Calculated properties

According to r²SCAN+rVV10, a bilayer of α-In2Se3-type In2S3 (fourfold side up) on α-In2Se3-type In2S3 (fourfold side down) with its upper layer shifted 5/6 of the cell's long diagonal from AbBcA AbCcA stacking (sites lettered from the bottom, anions in capitals, AbBcA BcAaB is at 1/3) (remark: not checked against measurements) has an energy relative to AbBcA BcAaB stacking of 52.69 meV per unit cell and a vertical separation between the closest atomic planes of neighboring layers of 3.302 Å.
At the r²SCAN ΔSCF on r²SCAN+rVV10 geometries level, a C atom (bonded to 3 H and C; one of 3 alike) of intact adsorbed GaEt3 on bare Ru(0001) (coverage 0.99 per nm²) (remark: not checked against measurements; at best metastable, as a reacted form is lower) shows a binding-energy shift of the C 1s photoemission line, vacuum-referenced by adding the adsorbate-free surface's work function, relative to C attached to 3 H and one C in gas-phase GaEt3 of -0.84 eV, an initial-state part of the C 1s shift (relative to C bonded to 3 H and C in gaseous GaEt3, after adding the adsorbate-free surface's work function) of 1.33 eV and a final-state (screening) part of the C 1s shift (relative to C bonded to 3 H and C in gaseous GaEt3, after adding the adsorbate-free surface's work function) of -2.17 eV.
According to PBEsol, Ti lattice sites left vacant at random in TiC (space group Fm-3m, no. 225) (Ti-site fraction 24%, overall site fraction 12.0/100) (remark: many defects may have changed form on relaxing; some light atoms bonded to each other; not fully relaxed) has a density of states at the Fermi level of 0.29 states/(eV atom).
At the r²SCAN on r²SCAN+rVV10 geometries level, a Cl atom (in Cl3Hf; bonded to Hf, and to Hf of the surface; accepting an H bond from N) of the adsorbed product of the step N-H* + HfCl4 → N-HfCl3* + HCl on HfO2(001) (monoclinic, aminated, 3.8 bridging NH2 + 3.8 bridging OH per nm²) (adsorbate coverage of 0.95 per nm²) (remark: the surface is metastable, as it has a lower form; the product may have lower forms) shows a ground-state Bader charge of Cl of -0.69 e, a Q_Bader of Cl (final state, incl. core-hole charge) of 0.03 e and an adsorbate's uptake of Bader electrons in response to core ionisation (overstates the charge transfer) of 0.23.